We ran DFT (r2SCAN) on a neutral Ga vacancy defect in MnGaF5 (#15) (Ga-rich limit) and found that its formation energy E_f is 6.54 eV.
When Ba3LaIn4 (#123) is calculated with DFT-PBEsol, the bulk modulus is 31 GPa.
We ran r2SCAN+rVV10 on a (11-3)-oriented surface of CaLa2TiO6 (#14) and found that its surface energy σ is 1.19 J/m2.
When Eu3(BO3)2 (#15) is calculated with DFT (r2SCAN), the net magnetization is 1.91 μB per atom.
When Cd3ZnSe4 (#215) is calculated with r2SCAN+rVV10, without spin-orbit coupling, at 300 K, the conduction-band density of states effective mass is 0.10 m_0 and the DOS effective mass m_d* for holes is 2.30 m_0.
We ran DFT (r2SCAN) on LiCa7Pt24O48 (#65) and found that its average volume per atom is 11.8 A^3/atom.
When a dilute Cu impurity in Zr2TiC3 (#164) is calculated with DFT (r2SCAN), the Cu solution energy E_sol is 1.22 eV, the ΔH_sol(Cu) at saturation is 1.22 eV, the ΔV per Cu atom is 9.6 Å3 and the change in heat of solution ΔH_sol on going from the elemental reference to saturation is 0.00 eV.
When SrPd6As4 (#187) is calculated with DFT (r2SCAN), the density is 8.96 g/cm³, the E_hull (compound itself excluded from the hull) is 51 meV per atom, the cohesive energy per atom is 3.99 eV atom⁻¹ and the total density of states (TDOS) at E_F is 0.51 per eV per atom.
We ran r2SCAN+U on a neutral O vacancy defect in double perovskite La2FeCrO6 (#14) (O-rich limit) and found that its formation energy E_f is 4.88 eV.
When Sc2AlH2 (P-3m1) is calculated with DFT (r2SCAN), the rigidity modulus is 48 GPa and the E is 120 GPa.
When a (132)-oriented surface of Y2Zn5Si (#63) is calculated with r2SCAN+rVV10, the WF is 4.00 eV.
When a (100)-oriented surface of quadruple perovskite SrCu3Fe4O12 is calculated with DFT (r2SCAN), the surface energy σ is 1.21 J/m2.
We ran r2SCAN+rVV10 on a (211)-oriented surface of Ta3Al (#223) and found that its WF is 4.11 eV.
When LuAlO3 perovskite is calculated with HSE06 with spin-orbit coupling where it matters, at 300 K, the n-type DOS effective mass m_d* at the HSE06 level is 0.42 m_0.
We ran r2SCAN+rVV10 on LiZnPS4 (#82) and found that its formation energy per atom is -0.79 eV atom⁻¹.
We ran DFT (r2SCAN) on the (02-21) surface of NdFe12B6 (R-3m) (remark: on (02−21), next to Fe and Nd) and found that its E_a(H2O* dissociation, r2SCAN) is 0.37 eV and its r2SCAN saddle-point energy for H2O dissociation is -0.468 eV.